Simulation summary

Experiment gives SmCu2Ge2 (I4/mmm) a = 4.088, c = 10.223 Å (CeAl2Ga2 type). PBEsol gives tetragonal SmCu₂Ge₂ (samarium copper germanide) [No. 139] (remark: not the ground state) a mass per unit volume of 8.252 g/cm3, an average distance from each atom to its closest neighbor of 2.568 Å, a unit cell dimension a of 4.105 Å, a lattice parameter c of 10.10 Å and a ⟨d⟩ from the Sm site to its 16 NNs of 3.205 Å.

PBEsol gives Al5P3As2 [Imm2] (at 2 GPa) a computed E_g^dir of 1.292 eV.

PBEsol predicts that monoclinic NaLi₂Ce₃S₆ (sodium lithium cerium sulfide) [No. 12] has a net magnetization of 0.25 μ_B/atom.

SOGGA11-X gives LiInTe2 [P-3m1] (+1.5% uniaxial strain along [11-20]) a volume of 27.7 A^3/atom.

PBEsol predicts that monoclinic MgSbSe₂Br [No. 12] has a low-frequency dielectric constant of 23.7.

PBEsol gives tetragonal KAlS₂ (potassium aluminum sulfide) [No. 119] a harmonic mean of the directional hole effective masses of 1.076 mₑ, an arithmetic mean of the Voigt and Reuss shear moduli of 23.61 GPa, a Young's modulus E in the Hill approximation of 60.02 GPa, a single-crystal elastic constant C11 of 112.8 GPa and a single-crystal elastic constant C12 of 4.38 GPa.

PBEsol gives cubic indium phosphide [No. 216] (+2% biaxial strain in the (110) plane, other dimensions held) a minimum optical phonon frequency ω_min at the Γ point (imaginary modes negative) of 276.7 cm⁻¹.

HSE06 gives tetragonal HgZn₄Te₅ (mercury zinc telluride) [No. 119] (at 8 GPa) a minimum optical phonon frequency ω_min at the Γ point (imaginary modes negative) of 11.64 cm⁻¹.

r²SCAN predicts that AlGa3N3As [Cm] (on the lattice of AlGa3N3P) (remark: without LO-TO splitting) has an ω_max(Γ) of 625 cm⁻¹.

optB88-vdW gives half-Heusler NbIrGe a m_e* of 0.22 mₑ.

HSE06 predicts that Cu2CdPbTe4 [I-42m] has a computed band gap of 0.00 eV.

PET-OMat-S (machine-learned potential) gives monoclinic HgZn₂CdSSe₃ [No. 8] (+1.5% biaxial strain in the (001) plane) a strain energy of 2.552 meV per atom and a mean biaxial stress (tension positive) of 1.040 GPa.

PBEsol predicts that tetragonal BaSrLa₄Cd₂O₁₀ [No. 97] has a formation enthalpy of -2.69 eV per atom.

PBEsol predicts that monoclinic Li₂TlRhO₄ (lithium thallium rhodium oxide) [No. 10] (remark: doubtful) has a relative permittivity ε_r (electronic contribution, averaged over directions) of 7.925 and a directionally averaged long-wavelength refractive index of 2.815.

PBEsol gives triclinic CdAl₂Se₃Te [No. 1] a m_e* of 0.18 mₑ.

HISS gives AlGa3P3As [R3m] a computed band gap of 2.43 eV.

PBEsol+DMFT gives orthorhombic LaNi₂PC [No. 63] (on the lattice of LaNi2PN) a highest long-lived on-site d-electron moment in the paramagnetic (PM) phase of 0.074 Bohr magnetons, a largest instantaneous d-shell moment m_inst of 1.060 Bohr magnetons and a m*/m_band of 1.217.

GW (G0W0@r2SCAN) predicts that cubic thallium hexachloroplatinate (Tl₂PtCl₆) [No. 225] has a computed band gap of 3.64 eV.

PBEsol predicts that trigonal In₅GaSb₆ (indium gallium antimonide) [No. 156] has a bulk modulus of 43 GPa.

LDA predicts that Na2LaBiSe3S [Pm] (remark: doubtful: it includes the strain energy of another functional's geometry) has a formation enthalpy of -1.24 eV per atom.

SevenNet-0 (machine-learned potential) predicts that CuPd2In3 [P-3m1] has a bulk modulus of 109 GPa.

SOGGA predicts that tetragonal Cd₂Zn₃Te₅ (cadmium zinc telluride) [No. 119] has a single-crystal elastic constant C13 of 40.01 GPa, a single-crystal elastic constant C33 of 64.61 GPa, a single-crystal elastic constant C44 of 25.17 GPa, a Voigt-Reuss-Hill Poisson ratio ν_VRH of 0.326, a longitudinal wave velocity of the polycrystalline aggregate of 3.530 km/s and a transverse acoustic velocity v_T in polycrystalline form of 1.794 km/s.

r2SCAN+D3(BJ) predicts that rhombohedral In₃GaTe₂Se₂ [No. 160] has a minimum optical phonon frequency ω_min at the Γ point (imaginary modes negative) of 17.22 cm⁻¹.

PBEsol predicts that monoclinic MgBeCd₄Se₂Te₄ [No. 5] has a mean interatomic distance between beryllium and its 4 nearest neighbouring atoms of 2.368 Å and a mean interatomic distance between magnesium and its 4 nearest neighbouring atoms of 2.716 Å.